Calculated properties

With PBE0-D3(BJ) on r²SCAN+rVV10 geometries, we obtain for one Kr atom in amorphous Sc2O3 (at one cell's lowest site, centred 2.29 Å from the nearest atom of the undisturbed glass, closest contact Kr to Sc 2.64 Å) (remark: not checked against measurements; a learned potential made the glass; bonds of the glass change) an incorporation energy relative to the isolated gas species (negative if bound) of 2.12 eV.
Calculations on the Ba–Ti complex (Ba_Hf–Ti_Hf) in monoclinic HfO2 (P21/c, no. 14) (charge -1, spin 1/2, about C1 symmetry, nucleus: Ti with 6 O at 1.85 to 2.18 Å, part of the defect, 2.97 Å from the atom with the most spin) with hybrid DFT (HSE06) (remark: this charge is never the stable one) yield a N↑ − N↓ in the atom's Voronoi cell of -0.006 electrons, an atomic s spin population ρs (PAW sphere) of -0.001 electrons, a spin-up minus spin-down p occupation in the atom's PAW sphere of -0.001 electrons and a d-projected spin magnetization within the atom's PAW sphere of -0.006 electrons.